Calculated properties

fcc Cu Σ5 (210)[001] symmetric tilt GB with H on an interstitial site, uniaxial tensile strain along the GB normal at 0 K with fixed transverse dimensions, one hydrogen atom per 0.14 nm² of GB, bicrystal of 30 sites, 3.6 Å wide at its narrowest, 12 Å between GBs, strain measured from the undoped bicrystal's length by r2SCAN meta-GGA → distance between the Cu-H neighbours that the load stretches most (at the highest stress) 2.54 Å, largest free-volume sphere radius at peak stress, measured to the nearest nucleus 2.3 Å, largest lateral slip between neighbouring atoms at the highest stress 0.3 Å